Calculated properties

Formula, Space group, Functional, Formation energy [eV/atom]
stannite Cu2CdSnS4, I-42m, r2SCAN+rVV10, -0.53